First-principles data

ordered Ta0.5Nb0.5Ru2Rh (P4/mmm), point defect W_Nb, 1 out of 4 by HSEsol -> DOS near E_F (about ±0.4 eV) 0.691 states/eV per atom